Simulation summary

[DFT (PBE)] Al4CuIr [R-3m, #166]: formation enthalpy = -0.45 eV atom⁻¹
[DFT (PBE)] Mg2Zr3O8 [P63mc]: formation enthalpy = -3.13 eV atom⁻¹
[DFT (PBE)] YAgTe2 [P-421m], (100) surface, 13.8 Å film: ionization energy = 5.33 eV
[vdW-DF-cx] Ga4S3Te, freestanding sheet (remark: doubtful: it includes the strain energy of another functional's geometry): mixing energy relative to isostructural GaS and GaTe sheets = 35.51 meV/atom
[r2SCAN+D3(BJ)] GaIn3Se4 [Pm, #6]: V/N = 28.2 Å³/atom
[DFT (PBE)] (11-20) MoN2Zr surface [P-6m2, #187], 5.9 Å thin film: computed bandgap = 0.00 eV
[vdW-DF-C09] α-Br3Ti, neutral O in an interstitial position, Ti-rich limit, 32-atom supercell (remark: doubtful: it includes the strain energy of another functional's geometry): defect formation enthalpy ΔH_f = -2.28 eV
[DFT (PBEsol)] AlTaO4 [C2/m], (100) surface, 11.6 Å film: ionization energy = 7.68 eV
[RPBE] (10-10) As2MoNb surface [P-3m1, #164], 14.4 Å thin film: work function φ = 4.50 eV
[DFT (PBE)] (010) Ag2S surface [Cmcm, #63], 14.8 Å thin film: ionization energy = 5.45 eV
[DFT (PBEsol)] Sc3AlN4 [R-3m]: V/N = 10.5 Å³/atom
[PBE+D3] Ga3InSe4 [Cm, #8], freestanding sheet, N = 2 layers: CBM effective mass = 0.14 m_e